Computed values

| compound | space group | system | method | remark | result |
|---|---|---|---|---|---|
| SiC | P63mc | wurtzite structure, in shear on (0001) along [1-100], other stresses relaxed | r2SCAN | on a coarse k-mesh that may miss the band edges | band gap at the r2SCAN maximum stress 0.70 eV |
| TiO2 | P42/mnm | cleavage on the (111) plane, rutile-type structure, a corrugated cut whose sides interlock by 0.24 Å, with O outermost on both sides | r2SCAN | this cut was chosen for its relaxed work, and a flat one may break fewer bonds; on a k-mesh that may miss the band edges | calculated band-gap energy at an unrelaxed cleavage opening of 1.05 Å 1.12 eV; calculated band-gap energy at an unrelaxed cleavage opening of 1.4 Å 0.97 eV; calculated band-gap energy at an unrelaxed cleavage opening of 1.9 Å 0.92 eV; calculated band-gap energy at an unrelaxed cleavage opening of 2.6 Å 1.04 eV; calculated band-gap energy at an unrelaxed cleavage opening of 3.6 Å 1.25 eV |